Computed values

r²SCAN+rVV10 gives Cu1 Ga5 Te8 [C2] a volume of 29.7 Å3/atom.

DFT (r2SCAN) predicts that VAu8Al2 [Cm] has a volume of 17.4 Å3/atom.

DFT (r2SCAN) gives Ba(IO3)2 [C2/c] a volume of 18.7 Å3/atom.

DFT (r2SCAN) gives Ca1 Pt2 Si2 [I4/mmm] a volume of 18.0 Å3/atom.

DFT (r2SCAN) predicts that Hf4Zn3Ga [Pmmm] has a volume of 17.8 Å3/atom.

DFT (r2SCAN) gives Fr2RbCmF6 [Fm-3m] a volume of 24.1 Å3/atom.

r²SCAN+rVV10 predicts that Rb2TcI4Cl2 [C2/m] has a volume of 35.4 Å3/atom.

r²SCAN+rVV10 gives La4YS7 [Cm] a volume of 25.8 Å3/atom.

r²SCAN+rVV10 predicts that cubic perovskite barium zirconium sulfide has a volume of 25.2 Å3/atom.

DFT (r2SCAN) gives Ba1 Cu1 Ni1 Sb2 [I4̄m2] a volume of 23.3 Å3/atom.

r²SCAN+rVV10 gives At2 Eu2 Se1 [R3̄m] a volume of 37.9 Å3/atom.

DFT (r2SCAN) gives La3AcCu2O8 [P4mm] a volume of 14.7 Å3/atom.